DFT results

crystal & symmetry & system & theory & remark & result & experimental value \\
\hline
SSb4Se5 & - & 2D sheet & PBE & - & mean distance to the nearest neighbour 2.651 Å; height between the outermost atoms 5.753 Å; lattice constant a 8.021 Å; lattice constant b 10.61 Å; mean distance from S to its nearest neighbour 2.446 Å; mean distance from Se to its nearest neighbour 2.713 Å & - \\
Al4GaInSe6 & - & 2D sheet & PBE0@PBE & doubtful & electron affinity 3.21 eV & - \\
zinc-blende CdS(110) surface & F-43m, no. 216 & t_film = 8.4 Å & HSE06@PBE & - & ionization energy 6.68 eV & CdS (phase not stated): ionisation energy = 6.7 eV (single crystal, (110) face, 1x1 surface) \\
ClLi4P(11-20) surface & R-3m, no. 166 & t_film = 4.2 Å & PBE & doubtful: it includes the strain energy of another functional's geometry & surface energy 0.37 J/m2 & - \\
MgO2Zn & P3m1, no. 156 & Cl_O (next to 3 Mg and 1 Zn), substituted fraction x = 1/18 & PBE & - & lattice constant a 3.345 Å; lattice constant c 5.284 Å; mean distance from the doped site to its 4 nearest neighbours 2.422 Å; change in volume per atom 4.419 % & - \\
In2N5Sc2Y & R3m, no. 160 & C_N (site 3 of 5), C doping level: 20% & WC & - & calculated widest gap near the Fermi level 0.340 eV; calculated gap between filled and empty levels 0.000 eV & - \\
InGaPAs & P3m1 & (11-20) surface, 6.1 Å film & PBE+D4 & doubtful: it includes the strain energy of another functional's geometry & surface energy 0.68 J/m2 & - \\
C3Si5(010) surface & Cm, no. 8 & t_film = 4.8 Å & vdW-DF-C09 & - & work function 4.66 eV & - \\
Mn3NiTe4 & P2/m & - & PBE & - & formation energy -0.10 eV/atom & - \\
AlGa2N3(010) surface & Imm2, no. 44 & t_film = 14.2 Å & PBEsol & - & mean distance to the nearest neighbour 1.892 Å; distance between the film's outermost nuclei 12.57 Å; shortest distance between two atoms 1.838 Å & - \\
FLi2MnO2(010) surface & Cc, no. 9 & t_film = 4.4 Å & MS2 & - & ionization energy 3.82 eV & - \\
TiSnS2Te2 & - & sheet & PBE & - & density of states within about 0.4 eV of the Fermi level 0.365 states/eV per atom & - \\